Simulation summary

Ti2CuGa2 (P4/mbm, tetragonal) by r2SCAN meta-GGA -> field gradient Vzz (Ti) -3.61 ×10²¹ V/m², field gradient's asymmetry (Ti) 0.27, quadrupole coupling size (Ti) 21.5 MHz, highest NQR line (Ti) 4.58 MHz, field gradient Vzz (Cu) -1.91 ×10²¹ V/m², field gradient's asymmetry (Cu) 0.00